an O vacancy with added N near the interface of amorphous HfO2 on amorphous In3GaZn2O8, 0.5 Å into the amorphous In3GaZn2O8 from interface 1
functional: HSE
remark: one site in one model; not checked against measurements
binding energy with respect to atomic N (positive = exothermic binding), q = +1 → +1: 3.75 eV
binding energy with respect to atomic N (positive = exothermic binding), q = 0 → 0: 3.62 eV